| crystal | symmetry | case | functional | result |
|---|---|---|---|---|
| TiGeSi | C2/c | - | DFT-PBEsol | lattice constant a 4.872 angstrom; length of lattice vector b 8.363 angstrom; c-axis lattice parameter 4.950 angstrom; density 5.616 g/cm3; average nearest-neighbor distance ⟨dNN⟩ 2.564 angstrom; β angle of the conventional unit cell 119.4 ° |
| Ti3VO6 | Pm, no. 6 | - | DFT-PBEsol | lattice constant a 4.862 angstrom; length of lattice vector b 2.903 angstrom; c-axis lattice parameter 7.629 angstrom; density 4.628 g/cm3; average nearest-neighbor distance ⟨dNN⟩ 1.973 angstrom; β angle of the conventional unit cell 104.6 ° |
| TiNbW2Co8 | P3m1, no. 156 | +2.25% biaxial strain parallel to (11-20) | DFT-PBEsol | lattice constant a 4.705 angstrom; c-axis lattice parameter 7.728 angstrom; density 11.20 g/cm3; average nearest-neighbor distance ⟨dNN⟩ 2.428 angstrom; shortest bond length from Ti to its first coordination sphere 2.699 angstrom; maximum first-shell bond length around titanium 2.918 angstrom |
| ordered Hg0.5Zn0.5S | R3m, no. 160 | +1% biaxial strain parallel to (0001) | DFT-PBE | lattice constant a 4.069 angstrom; c-axis lattice parameter 19.85 angstrom; density 5.778 g/cm3; average nearest-neighbor distance ⟨dNN⟩ 2.424 angstrom; shortest bond length from Zn to its first coordination sphere 2.343 angstrom; maximum first-shell bond length around zinc 2.446 angstrom |
| ZnGeN2 | P-6m2 | - | rev-vdW-DF2 | lattice constant a 3.261 angstrom; c-axis lattice parameter 5.710 angstrom; density 5.241 g/cm3; average nearest-neighbor distance ⟨dNN⟩ 1.883 angstrom |
| Pt3NiGe2Si2 | Pm, no. 6 | -1.5% biaxial strain parallel to (001) | DFT-PBEsol | lattice constant a 5.494 angstrom; length of lattice vector b 3.510 angstrom; c-axis lattice parameter 6.054 angstrom; density 12.03 g/cm3; average nearest-neighbor distance ⟨dNN⟩ 2.409 angstrom; shortest bond length from Pt to its first coordination sphere 2.411 angstrom |
| NbWN2Cl2 | Cm, no. 8 | -1.2% biaxial strain parallel to (100) | PBE+D3(BJ) | lattice constant a 11.15 angstrom; length of lattice vector b 3.039 angstrom; c-axis lattice parameter 5.270 angstrom; density 7.075 g/cm3; average nearest-neighbor distance ⟨dNN⟩ 2.175 angstrom; shortest bond length from W to its first coordination sphere 1.981 angstrom |
| Fe2Co4InSi | R-3m, no. 166 | +1% biaxial strain parallel to (0001) | DFT-PBE | lattice constant a 4.123 angstrom; c-axis lattice parameter 20.21 angstrom; density 8.208 g/cm3; average nearest-neighbor distance ⟨dNN⟩ 2.387 angstrom; shortest bond length from Fe to its first coordination sphere 2.378 angstrom; maximum first-shell bond length around iron 2.931 angstrom |
| NiZrF6 | Fm-3m | - | DFT-PBE | lattice constant a 8.077 angstrom; density 3.327 g/cm3; average nearest-neighbor distance ⟨dNN⟩ 2.017 angstrom |
| ordered SnReS3.5Se0.5 | P3m1, no. 156 | - | PBE+D3(BJ) | lattice constant a 3.437 angstrom; c-axis lattice parameter 23.47 angstrom; density 6.316 g/cm3; average nearest-neighbor distance ⟨dNN⟩ 2.505 angstrom; shortest bond length from Se to its first coordination sphere 2.531 angstrom; maximum first-shell bond length around selenium 2.531 angstrom |
| Pb2AlNbO6 | P4/mmm | +1% uniaxial strain along [110] | DFT-PBE | lattice constant a 4.002 angstrom; c-axis lattice parameter 7.872 angstrom; density 8.301 g/cm3; average nearest-neighbor distance ⟨dNN⟩ 2.109 angstrom; shortest bond length from Al to its first coordination sphere 1.944 angstrom; maximum first-shell bond length around aluminum 2.001 angstrom |
| HfCoGa | P-62m, no. 189 | - | DFT-PBEsol | lattice constant a 6.836 angstrom; c-axis lattice parameter 3.261 angstrom; density 11.60 g/cm3; average nearest-neighbor distance ⟨dNN⟩ 2.530 angstrom; shortest bond length from Hf to its first coordination sphere 2.647 angstrom; maximum first-shell bond length around hafnium 2.913 angstrom |
| ordered W0.5Mo0.5O3 | Pmc2_1, no. 26 | +1.5% biaxial strain parallel to (001) | rev-vdW-DF2 | lattice constant a 3.796 angstrom; length of lattice vector b 3.900 angstrom; c-axis lattice parameter 13.87 angstrom; density 6.080 g/cm3; average nearest-neighbor distance ⟨dNN⟩ 1.791 angstrom; shortest bond length from O to its first coordination sphere 1.679 angstrom |
| GeI2 | - | sheet | DFT-PBEsol | lattice constant a 4.199 angstrom; average nearest-neighbor distance ⟨dNN⟩ 2.980 angstrom; distance between the outermost atomic planes 3.466 angstrom |
| NbWS4 | Cm, no. 8 | uniaxial [001] strain of +2.4% | PBE+D3(BJ) | lattice constant a 11.90 angstrom; length of lattice vector b 3.215 angstrom; c-axis lattice parameter 5.746 angstrom; density 6.205 g/cm3; average nearest-neighbor distance ⟨dNN⟩ 2.424 angstrom; shortest bond length from W to its first coordination sphere 2.415 angstrom |
| Ge2SiC | Cm, no. 8 | uniaxial [001] strain of +3% | DFT-r2SCAN | lattice constant a 11.59 angstrom; length of lattice vector b 3.536 angstrom; c-axis lattice parameter 6.457 angstrom; density 4.713 g/cm3; average nearest-neighbor distance ⟨dNN⟩ 2.083 angstrom; shortest bond length from Si to its first coordination sphere 1.930 angstrom |